Computed values

Crystal; Case; Method; Remark; E_th (thermochemical, 0 K) [eV]
gas-phase dissociative electron attachment e⁻ + GaMe3(NCMe) → GaMe2(NCMe)⁻ (as loosely held pieces) + CH3; NCMe: acetonitrile; r2SCAN-D4//ωB97X-D3(BJ); not checked against measurements; 2.10
gas-phase dissociative ionization e⁻ + CHCl=CHCl → CHCl⁺ + CHCl + 2 e⁻; parent molecule: (Z)-1,2-dichloroethylene; PBE0-D3(BJ)//ωB97X-D3(BJ); a ground state's spin is unsure; 15.85
the gas-phase dissociative ionization e⁻ + RhCp(OH2) → RhCp⁺ + H2O + 2 e⁻; -; ωB97M-V//ωB97X-D3(BJ); not checked against measurements; 7.10
gas-phase dissociative electron attachment e⁻ + RhCp(CO)(NCMe) → RhCp(NCMe)⁻ + CO; NCMe: acetonitrile; B2GP-PLYP-D3(BJ)//ωB97X-D3(BJ); not checked against measurements; 2.33